{"compound": "rhombohedral Ca1 Hf5 O15 Ra4", "space_group": "R-3m", "method": "HSE06", "theoretical E_g^SOC [eV]": 5.09}
{"compound": "monoclinic Ga24 Ge5 Hf1 O48", "space_group": "P2/m", "method": "r2SCANh", "theoretical E_g^SOC [eV]": 4.12, "density [g/cm3]": 5.83, "formation energy ΔE_cp relative to the most competing phases [meV per atom]": 13}
{"compound": "monoclinic Be7 Cd16 Mg1 O24", "space_group": "Pm", "method": "r2SCANh", "theoretical E_g^SOC [eV]": 1.96, "density [g/cm3]": 6.40, "formation energy ΔE_cp relative to the most competing phases [meV per atom]": 93}
{"compound": "orthorhombic Ba1 K4 O26 Si4 Ta6", "space_group": "Amm2", "method": "HSE06", "theoretical E_g^SOC [eV]": 4.55}
{"compound": "triclinic Bi1 Ga31 O48", "space_group": "P1", "method": "r2SCANh", "theoretical E_g^SOC [eV]": 2.66, "density [g/cm3]": 6.88, "formation energy ΔE_cp relative to the most competing phases [meV per atom]": 107}
{"compound": "TlMg16Ga7P8N32", "space_group": "Cm", "method": "r2SCANh", "theoretical E_g^SOC [eV]": 3.42, "density [g/cm3]": 4.17, "formation energy ΔE_cp relative to the most competing phases [meV per atom]": 65}
{"compound": "La36Mo5TeO72", "space_group": "P-1", "method": "HSE06", "theoretical E_g^SOC [eV]": 3.71}
{"compound": "Zn7PbSi8Sb4As12", "space_group": "P1", "method": "r2SCANh", "theoretical E_g^SOC [eV]": 0.62, "density [g/cm3]": 5.06, "formation energy ΔE_cp relative to the most competing phases [meV per atom]": 91}
{"compound": "monoclinic B1 In7 S48 Sb24", "space_group": "Cm", "method": "HSE06+D3", "theoretical E_g^SOC [eV]": 1.82, "density [g/cm3]": 4.53, "formation energy ΔE_cp relative to the most competing phases [meV per atom]": 118}
{"compound": "monoclinic Cu16 Hf1 S32 Si7 Zn8", "space_group": "Cm", "method": "r2SCANh", "theoretical E_g^SOC [eV]": 2.52, "density [g/cm3]": 4.19, "formation energy ΔE_cp relative to the most competing phases [meV per atom]": 15}
{"compound": "triclinic K16 Na16 O47 Se1 Te16", "space_group": "P1", "method": "HSE06", "theoretical E_g^SOC [eV]": 4.28}
{"compound": "trigonal La8 O48 Sb8 Si1 Ti7", "space_group": "P312", "method": "HSE06", "theoretical E_g^SOC [eV]": 4.76, "density [g/cm3]": 5.53, "formation energy ΔE_cp relative to the most competing phases [meV per atom]": 7}
{"compound": "Ca7SnTa12O38", "space_group": "R3", "method": "r2SCANh", "theoretical E_g^SOC [eV]": 3.19, "density [g/cm3]": 6.61, "formation energy ΔE_cp relative to the most competing phases [meV per atom]": 131}
{"compound": "Ag24AsP7Se32", "space_group": "Cm", "method": "r2SCANh", "theoretical E_g^SOC [eV]": 1.34, "density [g/cm3]": 5.71, "formation energy ΔE_cp relative to the most competing phases [meV per atom]": 0}
{"compound": "tetragonal S32 Si15 Sn1", "space_group": "I-4", "method": "B3LYP", "theoretical E_g^SOC [eV]": 4.08, "density [g/cm3]": 2.22, "formation energy ΔE_cp relative to the most competing phases [meV per atom]": 67}
{"compound": "rhombohedral Ga31 Lu1 O48", "space_group": "R3", "method": "B3LYP", "theoretical E_g^SOC [eV]": 4.62, "density [g/cm3]": 6.43, "formation energy ΔE_cp relative to the most competing phases [meV per atom]": 75}
{"compound": "monoclinic Bi1 In7 O28 Si8", "space_group": "C2", "method": "r2SCANh", "theoretical E_g^SOC [eV]": 4.05, "density [g/cm3]": 5.27, "formation energy ΔE_cp relative to the most competing phases [meV per atom]": 9}
{"compound": "Ca17PbGa18Se18S27", "space_group": "P3m1", "method": "HSE06", "theoretical E_g^SOC [eV]": 1.41}
{"compound": "orthorhombic Mo8 O48 Pr1 Sc15", "space_group": "Fmm2", "method": "r2SCANh", "remark": "4f levels left out", "theoretical E_g^SOC [eV]": 2.90}
{"compound": "cubic Cd7 Mg1 O8", "space_group": "Fm-3m", "method": "HSE06", "theoretical E_g^SOC [eV]": 1.08, "density [g/cm3]": 7.72, "formation energy ΔE_cp relative to the most competing phases [meV per atom]": 37}
{"compound": "Bi7Ti16SbO44", "space_group": "P1", "method": "r2SCANh", "theoretical E_g^SOC [eV]": 3.35, "density [g/cm3]": 6.14, "formation energy ΔE_cp relative to the most competing phases [meV per atom]": 7}
{"compound": "monoclinic As1 Bi3 O36 Ta12", "space_group": "Cm", "method": "r2SCANh", "theoretical E_g^SOC [eV]": 4.10, "density [g/cm3]": 8.39, "formation energy ΔE_cp relative to the most competing phases [meV per atom]": 30}
{"compound": "triclinic Al8 As8 B1 Ga7 P8", "space_group": "P1", "method": "r2SCANh", "theoretical E_g^SOC [eV]": 1.99, "density [g/cm3]": 3.89, "formation energy ΔE_cp relative to the most competing phases [meV per atom]": 81}
{"compound": "rhombohedral Bi16 La1 O48 Sc15", "space_group": "R3", "method": "r2SCANh", "theoretical E_g^SOC [eV]": 3.72, "density [g/cm3]": 7.28}
{"compound": "monoclinic Ba16 Cu31 O32 Tl1", "space_group": "C2/m", "method": "HSE06", "theoretical E_g^SOC [eV]": 2.26, "density [g/cm3]": 5.99, "formation energy ΔE_cp relative to the most competing phases [meV per atom]": 14}
{"compound": "monoclinic Cd16 S8 Se16 Sn1 Zn7", "space_group": "Pm", "method": "HSEsol", "theoretical E_g^SOC [eV]": 1.17, "density [g/cm3]": 5.35, "formation energy ΔE_cp relative to the most competing phases [meV per atom]": 45}
{"compound": "Cu24Ta8OSe31", "space_group": "R3m", "method": "r2SCANh", "theoretical E_g^SOC [eV]": 2.33, "density [g/cm3]": 6.17, "formation energy ΔE_cp relative to the most competing phases [meV per atom]": 24}
{"compound": "monoclinic F64 H16 Na16 Pt7 Zr1", "space_group": "C2/m", "method": "HSE06", "theoretical E_g^SOC [eV]": 4.58}
{"compound": "triclinic Ge16 S48 Si15 Zr1", "space_group": "P1", "method": "HSE06", "theoretical E_g^SOC [eV]": 2.63}
{"compound": "monoclinic Al1 La12 O48 Y11", "space_group": "Cm", "method": "HSE06", "theoretical E_g^SOC [eV]": 5.12}
{"compound": "tetragonal Nb1 O48 Rh8 Sr16 Ta7", "space_group": "I4/m", "method": "r2SCANh", "theoretical E_g^SOC [eV]": 2.49, "density [g/cm3]": 7.27, "formation energy ΔE_cp relative to the most competing phases [meV per atom]": 1}
{"compound": "tetragonal Ag8 Al8 Cd15 S32 Sr1", "space_group": "I-4", "method": "r2SCANh", "theoretical E_g^SOC [eV]": 2.46, "density [g/cm3]": 4.28, "formation energy ΔE_cp relative to the most competing phases [meV per atom]": 15}